DFT results

Calculations on a neutral Sb vacancy (V_Sb) (site 3 of 3) in rhombohedral AlGa6Sb7 [No. 146] (28-atom cell) with DFT (LDA) (remark: doubtful) yield a total magnetic moment per cell of 0.002 μ_B and a largest atomic spin magnetic moment of 0.000 μ_B.

Calculations on a neutral Co vacancy (V_Co) in cubic CoZrLiGe [No. 216] (32-atom cell) with DFT-PBEsol yield a total magnetic moment per cell of 0.999 μ_B and a largest atomic spin magnetic moment of 0.130 μ_B.

Calculations on Sb replacing Te (Sb_Te) in tetragonal AlAgMg2Te4 [No. 121] (1 in 20) with TM yield a total magnetic moment per cell of 0.998 μ_B and a largest atomic spin magnetic moment of 0.218 μ_B.

Calculations on neutral interstitial Ga (Ga_i) in tetragonal Ga3NP2 [No. 119] (30-atom cell) with DFT-PBEsol (remark: doubtful: the moment doesn't fit the electron count, so bands are partly filled on this k-mesh) yield a total magnetic moment per cell of 0.775 μ_B and a largest atomic spin magnetic moment of 0.096 μ_B.

Calculations on a neutral As vacancy (V_As) (site 3 of 3) in rhombohedral AlGa6As7 [No. 146] (42-atom cell) with DFT-PBEsol (remark: doubtful) yield a total magnetic moment per cell of 0.234 μ_B and a largest atomic spin magnetic moment of 0.035 μ_B.

With MS0, we obtain for O substituting for Cl (4-fold site) in KCdCl3 [Imma] (1 in 18) a total magnetic moment per cell of 1.001 μ_B and a largest atomic spin magnetic moment of 0.749 μ_B.

Calculations on Bi replacing S (Bi_S) (site 8 of 8) in triclinic HgCd3S4 [No. 1] (1 in 16) with DFT (LDA) (remark: doubtful) yield a total magnetic moment per cell of 0.200 μ_B and a largest atomic spin magnetic moment of 0.084 μ_B.

With DFT-PBEsol, we obtain for Sb replacing Ge (Sb_Ge) in monoclinic KGeH3 [No. 11] (1 in 6) (remark: doubtful: two programs disagree under PBEsol) a total magnetic moment per cell of 0.272 μ_B.

With DFT-PBEsol, we obtain for a neutral Se vacancy (V_Se) in orthorhombic Mn3Cs2Se4 [No. 72] (36-atom cell) (remark: not the ground state; doubtful: it relaxed to a cell whose proportions differ from the given one's by over 8%) a total magnetic moment per cell of 58 μ_B and a largest atomic spin magnetic moment of 4.296 μ_B.

Calculations on S replacing O (S_O) (5-fold site) in orthorhombic FeLaO3 [No. 74] (16.7% S) with mBEEF yield a total magnetic moment per cell of 9.993 μ_B and a largest atomic spin magnetic moment of 4.095 μ_B.

With MS1, we obtain for Mn replacing In (Mn_In) (site 2 of 2) in rhombohedral InSe (1 in 14) (remark: doubtful: the moment doesn't fit the electron count, so bands are partly filled on this k-mesh) a total magnetic moment per cell of 4.25 μ_B and a largest atomic spin magnetic moment of 4.200 μ_B.

With DFT (r2SCAN), we obtain for Ta replacing Zn (Ta_Zn) (site 2 of 8) in trigonal ZnS [No. 156] (1 in 24) (remark: doubtful: the moment doesn't fit the electron count, so bands are partly filled on this k-mesh) a total magnetic moment per cell of 2.875 μ_B and a largest atomic spin magnetic moment of 1.370 μ_B.

Calculations on a neutral S vacancy (V_S) in aphthitalite (NaK3S2O8) (28-atom cell) with DFT-PBEsol yield a total magnetic moment per cell of 6 μ_B and a largest atomic spin magnetic moment of 1.351 μ_B.

With N12, we obtain for the neutral Co interstitial (Co_i) in 4H-SiC [No. 186] (72-atom cell) a total magnetic moment per cell of 1 μ_B and a largest atomic spin magnetic moment of 0.592 μ_B.

Calculations on Zn substituting for Ag (3-fold site) in Ag4TeO4S [P213] (1 in 16) with DFT (r2SCAN) (remark: doubtful) yield a total magnetic moment per cell of 0.481 μ_B and a largest atomic spin magnetic moment of 0.032 μ_B.

Calculations on a neutral S-on-Ag antisite in CsMgAgS2 [Cmme] (30-atom cell) with DFT (r2SCAN) yield a total magnetic moment per cell of 1 μ_B and a largest atomic spin magnetic moment of 0.301 μ_B.

Calculations on Pb replacing Sb (Pb_Sb) in cubic Nb3Sb2Te5 [No. 217] (1 in 8) with vdW-DF2 yield a total magnetic moment per cell of 0.998 μ_B and a largest atomic spin magnetic moment of 0.167 μ_B.

With DFT (LDA), we obtain for Cl replacing S (Cl_S) (site 1 of 4) in monoclinic CrCsP2S7 [No. 5] (1 in 28) a total magnetic moment per cell of 11 μ_B and a largest atomic spin magnetic moment of 3.141 μ_B.

Calculations on a neutral Ca vacancy in CaH2O2 [P-3m1] (45-atom cell) with DFT (r2SCAN) yield a total magnetic moment per cell of 2 μ_B and a largest atomic spin magnetic moment of 0.207 μ_B.

Calculations on a neutral Sb vacancy (8-fold site) in Zr3Pt4Sb4 [I-42m] (33-atom cell) with DFT (r2SCAN) (remark: doubtful: the moment doesn't fit the electron count, so bands are partly filled on this k-mesh) yield a total magnetic moment per cell of 0.629 μ_B and a largest atomic spin magnetic moment of 0.067 μ_B.

Calculations on Ni replacing Cu (Ni_Cu) in orthorhombic FeCu2GeSe4 [No. 42] (1 in 8) with hybrid DFT (HSE06) yield a total magnetic moment per cell of 1 μ_B and a largest atomic spin magnetic moment of 3.419 μ_B.

With B1WC, we obtain for neutral interstitial I (I_i) in rhombohedral NiSc7I12 [No. 148] (40-atom cell) a total magnetic moment per cell of 1 μ_B and a largest atomic spin magnetic moment of 0.540 μ_B.

With HSE06+D3(BJ), we obtain for Sn replacing Mo (Sn_Mo) in 2H-MoSe2 (1 in 8) a total magnetic moment per cell of 2 μ_B and a largest atomic spin magnetic moment of 0.407 μ_B.

Calculations on B replacing Si (B_Si) in monoclinic InNaSi2O6 [No. 15] (1 in 8) with DFT (r2SCAN) yield a total magnetic moment per cell of 1 μ_B and a largest atomic spin magnetic moment of 0.600 μ_B.